The band of the bend of NH bonded to Hf and N (mixed with the Hf-N stretch of NH bonded to Hf and N; the lower in wavenumber of 2 such; one mode per cell) at the reacting site after the step O-HfCl3* + N2H4 → O-HfCl2(NHNH2)* + HCl (earlier: HfCl4 binds at O-H and loses Cl as HCl) on α-cristobalite SiO2(101) with 4.9 single silanols per nm² (1.6 nm² cell) was studied in DFT (PBEsol) (remark: not checked against measurements; the product may have lower forms; less sure, as it couples to atoms that were held), where its absolute IR intensity A per cell (E-field perpendicular to the surface) equals 1.0 km/mol. Within harmonic transition-state theory on RPBE//rev-vdW-DF2, the reaction Sc(MeCp)3* → Sc(cyclo[C(CH2)CHCHCHCH])(MeCp)2* + H* on Al/Sc-terminated Al3Sc(111) is found to have a log10 of the forward rate constant in s⁻¹ at 200 °C of 1.4, a log10 of the forward rate constant in s⁻¹ at 300 °C of 3.5, a log10 of the forward rate constant in s⁻¹ at 400 °C of 5.0 and a common logarithm of the reaction probability per molecule striking the surface from the gas at 300 °C of -14.8. Within PBEsol + a Boltzmann size-effect model, Zr2Si [I4/mcm] (Fuchs–Sondheimer p = 0, no grain-boundary scattering, averaged over orientations) (remark: not checked against measurements; its bulk resistivity comes from a calculation that missed its lab check) is found to have a resistivity of a 5 nm wide square wire at 295 K of 65.1 μΩ-cm, a resistivity of a 10 nm wide square wire at 295 K of 43.8 μΩ-cm, a resistivity of a 20 nm wide square wire at 295 K of 33.0 μΩ-cm and a resistivity of a 50 nm wide square wire at 295 K of 26.8 μΩ-cm. V_O with added N near the a-Al2O3/a-InGaZnO4 interface (d_int = 6.4 Å (in a-InGaZnO4, from interface #1)) was studied in r2SCAN meta-GGA (remark: one site in one model; a metastable level in HSE06; the glass itself may hold the carrier; the same calculation in HSE06 missed its lab check), where its E(0/-1) − E_V, with E_V of amorphous InGaZnO4 equals 0.67 eV. An In atom (bonded to 5 O; 2.65 Å from the defect) at interstitial H (charge -1; as a hydroxyl; nearest metals Zn at 2.3 Å, Zn at 2.4 Å, Ga at 2.5 Å, In at 2.7 Å and In at 3.0 Å) in amorphous In-Ga-Zn-O (In:Ga:Zn = 1:2:1) was studied in HSE06 on r2SCAN geometries (remark: such values missed their lab check, which had only other elements; a learned potential made the glass; metals trap two of the electrons, and in HSE06 such forms are almost never as stable as charge +1; the sign means little, as η is near 1), where its ¹¹⁵In nuclear quadrupole coupling constant (C_Q) equals -121 MHz. Si3Ge (P-4m2) with a substitutional As concentration of 7.5×10²⁰/cm³ (6.25% of Ge lattice sites) (ordered-alloy model without spin-orbit coupling, periodic arrangement of neutral dopant atoms, undoped bulk r2SCAN cell dimensions) was studied in r2SCAN meta-GGA (remark: the same calculation in HSE06 missed its lab check), where its computed ΔE_g (undoped host, same electron density, jellium background) equals -0.001 eV. Within RPBE//rev-vdW-DF2, the reaction Hacac* → acac* + H* on Co/Si-terminated CoSi(100) (Hacac: acetylacetone (enol), acac: acetylacetonate) is found to have an E_a from the adsorbed reactant of 0.63 eV and a transition-state energy referenced to the vapor-phase reactant of 0.53 eV. Within rev-vdW-DF2, the reaction AlH2(acac)* → AlH(acac)* + H* on Al/Ir-terminated IrAl(110) (acac: acetylacetonate) (remark: this method puts whole depositions too far uphill; a bond is so stretched that an adsorbate may be little more than its pieces) is found to have a reaction energy with each species adsorbed separately of -0.17 eV. Within harmonic transition-state theory on optB88-vdW//rev-vdW-DF2, the fragmentation of surface-bound Ta(CH3O)5 into surface-bound Ta(CH3O)4 and CH3O on aluminum-terminated Al3Ta(110) with 17.2 predeposited aluminum atoms per square nanometer (1.86 nm² of surface per periodic cell) (remark: the same calculation in rev-vdW-DF2 missed its lab check on clean surfaces' barriers; the barrier may be too high, as the path starts above the reactants' lowest state; may be too fast, as any rise to the separated fragments isn't counted) is found to have a log10 of the forward rate constant in s⁻¹ at 200 °C of 2.5, a log10 of the forward rate constant in s⁻¹ at 300 °C of 4.0, a log10 of the forward rate constant in s⁻¹ at 400 °C of 5.0 and a common logarithm of the reaction probability per molecule striking the surface from the gas at 300 °C of 0.0. Within G0W0@r2SCAN + r2SCAN relaxation energies, the Cu_Sr defect in cubic perovskite SrTiO3 (remark: less sure for a partly filled d or f shell; the host's gap is unsure; a doubtful quasiparticle; not converged with the cell's size; not checked against measurements) is found to have a (0/-1) thermodynamic transition level above the valence band edge of 2.69 eV. a single Cu adatom on Cu(100) with 25% of the surface-layer atoms replaced by Cr was studied in transition-state theory on PBEsol (remark: not checked against measurements; the added element's arrangement is assumed), where its per-path rate constant for hopping in the lowest-barrier direction at 25 °C equals 120 s⁻¹, its per-path rate constant for hopping in the lowest-barrier direction at 100 °C equals 16000 s⁻¹, its per-path rate constant for hopping in the lowest-barrier direction at 250 °C equals 4.1e+06 s⁻¹ and its per-path rate constant for hopping in the lowest-barrier direction at 400 °C equals 8.9e+07 s⁻¹. The As_O defect in m-ZrO2 (charge +1, on the O site with 3 Zr at 2.05 to 2.16 Å, atom: Zr with 6 O at 2.09 to 2.25 Å and 1 As at 2.54 Å, 2.4 Å from the defect) was studied in r2SCAN meta-GGA, where its ground-state Bader charge of Zr equals 2.48 e and its change in Zr Bader charge relative to the perfect crystal equals -0.18 e. the reaction CH3O* → HCHO* + H* on Si-terminated MnP-type RhSi(011) (axes b < a < c) was studied in RPBE//rev-vdW-DF2, where its E_a from the adsorbed reactant equals 1.45 eV. Within PBE0-D3(BJ)//ωB97X-D3(BJ), the gas-phase dissociative electron attachment e⁻ + SiMe3(dmp) → SiMe2(dmp)⁻ + CH3 (dmp: 3-dimethylaminopropyl) (remark: not checked against measurements) is found to have a thermodynamic energy threshold E_thr at 0 K of 2.97 eV. Within r2SCAN + T-matrix and Boltzmann transport, the Cr_Ge defect in zinc-blende GeSi [F-43m] (ordered configuration, charge state 0, spin S = 2/2, n_def = 1 × 10²⁰ cm⁻³) (remark: this method missed its lab check; leaves out scattering by the defect's spin or reorientation; the real, disordered material conducts heat much less well) is found to have a mean phonon-defect scattering rate at 0.5 THz (force-constant perturbation only) of 0.028 ns⁻¹, a mean phonon-defect scattering rate at 1 THz (force-constant perturbation only) of 0.47 ns⁻¹, a mean phonon-defect scattering rate at 1.5 THz (force-constant perturbation only) of 2.8 ns⁻¹, a mean phonon-defect scattering rate at 2 THz (force-constant perturbation only) of 14 ns⁻¹, a mean phonon-defect scattering rate at 3 THz (force-constant perturbation only) of 96 ns⁻¹ and a mean phonon-defect scattering rate at 4 THz (force-constant perturbation only) of 60 ns⁻¹. Within rev-vdW-DF2//r2SCAN+rVV10, the reaction Ru(tmm)(CO)3 → Ru(tmm)(CO)2* + CO* (Ru(tmm)(CO)3 = tricarbonyl(trimethylenemethane)ruthenium) at a full inhibitor layer of ethanol (bound by EtOH → C2H5O* + ½ H2; 5.4 per nm²), less one molecule per cell, on pristine Co(0001) (cell footprint 1.47 nm²) (remark: not checked against measurements; from a constrained structure, not a true saddle; the reference layer relaxed to a lower form; the top may be a constrained point on the way into the layer) is found to have an E_TS relative to the separated reactants of 0.89 eV and a TS energy on the inhibited surface relative to that on the uninhibited surface, each at its best site of 3.30 eV. the gas-phase dissociative ionization e⁻ + Ru(EtCp)(dmpd) → Ru(dmpd) + EtCp⁺ + 2 e⁻ (dmpd: 2,4-dimethylpentadienyl) was studied in ωB97M-V//ωB97X-D3(BJ) (remark: not checked against measurements; a ground state's spin is unsure), where its thermodynamic energy threshold E_thr at 0 K equals 13.31 eV. a Si dangling-bond centre with three Si neighbours near the interface of SiO2 and Si0.75Ge0.25(001) strained to Si (0.8 Å into the Si0.75Ge0.25 from interface 2, total charge 0, reaction: Si-H + HF → Si-F + H2) was studied in HISS + transition-state theory with a kT/h prefactor (remark: one path at one site in one model; not checked against measurements), where its log10 of the ZPE-corrected forward rate constant in s⁻¹ at 125 °C equals -6.6, its log10 of the ZPE-corrected forward rate constant in s⁻¹ at 400 °C equals 1.6, its log10(k_reverse [s⁻¹]) at 125 °C, incl. ZPE equals -11.4 and its log10(k_reverse [s⁻¹]) at 400 °C, incl. ZPE equals -1.2. Within ωB97M-V/SMD//B3LYP-D4, the second transition state in the aqueous cleavage of the Si-O bond of Si(CH(CH3)2)(OH)2-OSiH3 (a cluster model of a low-k film or a silane's monolayer) by HF with H3O⁺ (3 further explicit waters, etchant at 1 mol/L, its parts already together, associative path; at this point: H transfer) is found to have a Wiberg bond order (WBO) of the silicon–oxygen bond to the leaving group of 0.46, a charge of the central Si in Knizia's intrinsic atomic orbital scheme of 1.81 e and a leaving-oxygen IAO charge of -0.88 e. Within DFT (PBEsol), Ni at the Σ9 symmetric tilt boundary with GB plane (114) and tilt axis [1-10] in bcc W (0.85 nm² per solute atom) (remark: the same calculation in r2SCAN missed its lab check) is found to have an energy change on moving the solute from a substitutional site in bulk W to the most stable segregation site of -1.62 eV. Within B2GP-PLYP-D3(BJ)//ωB97X-D3(BJ), dissociative ionization of gaseous SiH(NiPr2) into Si(NiPr2) + H⁺ + 2 e⁻ by electron impact (remark: not checked against measurements) is found to have a thermodynamic energy threshold E_thr at 0 K of 16.71 eV. Within PBEsol (partly with r2SCAN force constants) + T-matrix and Boltzmann transport, the Ti_C defect in cubic diamond (C) (charge-neutral) (remark: the same calculation in r2SCAN missed its lab check; from a small supercell, whose images affect the defect strongly) is found to have a n_defect for a 10% reduction in κ_L at 300 K of 1.3e+18 cm^-3 and a n_defect for a 50% reduction in κ_L at 300 K of 1.9e+19 cm^-3. Within RPBE//rev-vdW-DF2, the reaction TiBr* + H* → Ti* + HBr* on Si-terminated C49-TiSi2(021) (axes a < c < b) (remark: only an estimate, as no saddle converged; the top lies below the separated reactants or products) is found to have an energy barrier measured from the isolated adsorbed reactants of 2.25 eV. Within PBEsol on r2SCAN+rVV10 geometries, free-standing TiO2 in the rutile structure (P42/mnm, (110) slab, thickness = 4 cation layers) (both faces substituted, each with 2 × (NH instead of O) per 38 Å², 2×1 cell) (remark: not checked against measurements; these methods wrongly put other TiO2 phases below rutile) is found to have an energy relative to the bulk rutile (P42/mnm) phase and free NH3 and H2O at 0 K of 398.0 meV per cation.